DFT results

the gas-phase dissociative electron attachment e⁻ + MoCp(CO) → Mo(CO) + Cp⁻ was studied in B2GP-PLYP-D3(BJ)//ωB97X-D3(BJ) (remark: not checked against measurements; a ground state's spin is unsure; spin-contaminated), where its thermochemical threshold energy at 0 K equals 2.73 eV.
the gas-phase dissociative ionization e⁻ + Ru(PF3)4 → Ru(PF3)3⁺ + PF3 + 2 e⁻ was studied in B2GP-PLYP-D3(BJ)//ωB97X-D3(BJ) (remark: not checked against measurements), where its thermochemical threshold energy at 0 K equals 9.68 eV.
Within PBE0-D3(BJ)//ωB97X-D3(BJ), the gas-phase dissociative ionization e⁻ + AlH2(OtBu) → AlH(OtBu) + H⁺ + 2 e⁻ (remark: not checked against measurements) is found to have a thermochemical threshold energy at 0 K of 16.99 eV.
Within r2SCAN-D4//ωB97X-D3(BJ), the gas-phase dissociative ionization e⁻ + SiFBr2 → SiFBr + Br⁺ + 2 e⁻ (remark: not checked against measurements) is found to have a thermochemical threshold energy at 0 K of 14.24 eV.
the ZrH⁻ + O dissociation channel of electron attachment to an isolated Zr(O)H molecule was studied in B2GP-PLYP-D3(BJ)//ωB97X-D3(BJ) (remark: not checked against measurements; spin-contaminated), where its thermochemical threshold energy at 0 K equals 7.47 eV.
the gas-phase dissociative electron attachment e⁻ + SnCl2(OEt) → SnCl(OEt) + Cl⁻ was studied in PBE0-D3(BJ)//ωB97X-D3(BJ) (remark: not checked against measurements), where its thermochemical threshold energy at 0 K equals -1.63 eV.
Within B2GP-PLYP-D3(BJ)//ωB97X-D3(BJ), the gas-phase dissociative electron attachment e⁻ + Si(NMe2)(OEt) → Si(OEt)⁻ + NMe2 (remark: not checked against measurements) is found to have a thermochemical threshold energy at 0 K of 3.58 eV.
Within ωB97M-V//ωB97X-D3(BJ), the gas-phase dissociative electron attachment e⁻ + TaEtCl2 → TaCl2 + C2H5⁻ (remark: not checked against measurements; a ground state's spin is unsure) is found to have a thermochemical threshold energy at 0 K of 3.16 eV.
gas-phase CO⁺ formation via e⁻ + CoH(CO) → CoH + CO⁺ + 2e⁻ was studied in PBE0-D3(BJ)//ωB97X-D3(BJ) (remark: not checked against measurements; the double hybrid and the other functionals disagree), where its thermochemical threshold energy at 0 K equals 15.55 eV.
the gas-phase dissociative ionization e⁻ + NiPr2 → NiPr⁺ (rearranged) + iPr + 2 e⁻ (parent molecule: diisopropylaminyl radical) was studied in PBE0-D3(BJ)//ωB97X-D3(BJ) (remark: not checked against measurements), where its thermochemical threshold energy at 0 K equals 9.32 eV.
the SiCl₂(OCH₂CF₃)⁻ + Cl dissociation channel of electron attachment to an isolated SiCl₃(OCH₂CF₃) molecule was studied in PBE0-D3(BJ)//ωB97X-D3(BJ) (remark: not checked against measurements), where its thermochemical threshold energy at 0 K equals 1.83 eV.
the gas-phase dissociative ionization e⁻ + SiMe2(OH) → SiMe(OH) + CH3⁺ + 2 e⁻ was studied in r2SCAN-D4//ωB97X-D3(BJ) (remark: not checked against measurements), where its thermochemical threshold energy at 0 K equals 12.48 eV.
the gas-phase dissociative ionization e⁻ + SiHMeCl2 → SiHCl2⁺ + CH3 + 2 e⁻ was studied in B2GP-PLYP-D3(BJ)//ωB97X-D3(BJ) (remark: not checked against measurements), where its thermochemical threshold energy at 0 K equals 11.64 eV.
Within ωB97M-V//ωB97X-D3(BJ), dissociative electron attachment to gas-phase NbF₅(CO) producing NbF₅⁻ and CO (remark: not checked against measurements) is found to have a thermochemical threshold energy at 0 K of -1.64 eV.
Within ωB97M-V//ωB97X-D3(BJ), the gas-phase dissociative ionization e⁻ + ZnCl(NEtMe) → Zn(NEtMe)⁺ + Cl + 2 e⁻ (remark: not checked against measurements) is found to have a thermochemical threshold energy at 0 K of 11.84 eV.
the gas-phase ion-pair formation e⁻ + LaCl2(NEtMe) → LaCl2⁻ + NEtMe⁺ (rearranged) + e⁻ was studied in ωB97M-V//ωB97X-D3(BJ) (remark: not checked against measurements), where its thermochemical threshold energy at 0 K equals 7.75 eV.